{"compound": "methylated amorphous SiO2 with 2.8 × 10¹⁴ Si-CH3/cm² and 1.4 × 10¹⁴ OH/cm² (SiOCH model)", "system": "reaction Ru(chd)(CO)3 → Ru(chd)(CO)2* + CO (Ru(chd)(CO)3 = tricarbonyl(1,3-cyclohexadiene)ruthenium) at a full inhibitor layer of bis(dimethylamino)dimethylsilane (bound by SiMe2(NMe2)2 + H* → SiC4H12N* + C2H7N; 0.7 per nm²), 1.45 nm² surface unit cell", "method": "r2SCAN+rVV10", "remark": "not checked against measurements; a spectator ligand has slipped on or left its metal; from a constrained structure, not a true saddle; one patch of a glass that a learned potential made; the constraint may raise the top; the slab may have a lower form; the true top may be higher", "ΔETS (vs. separated reactants) [eV]": 1.75, "activation barrier relative to the adsorbed state [eV]": 2.38, "change in transition-state energy due to the inhibitor (inhibited − uninhibited, most favorable site on each) [eV]": 0.83}
{"compound": "a-Si3N4 slab terminated by NH2 (4.3 nm⁻²) and NH (4.3 nm⁻²)", "system": "reaction N-H* + MoO2Cl2 → N-MoO2Cl* + HCl at a full inhibitor layer of butyltrihydroxysilane (bound by Si(nBu)(OH)3 + NH2* → SiC4H11O3* + NH3; 3.4 per nm²), 1.16 nm² surface unit cell", "method": "r2SCAN+rVV10", "remark": "not checked against measurements; an unconfirmed saddle; its edge-sharing tetrahedra may be unusually reactive; one patch of a glass that a learned potential made; the slab has a lower form", "ΔETS (vs. separated reactants) [eV]": 1.64, "activation barrier relative to the adsorbed state [eV]": 2.24}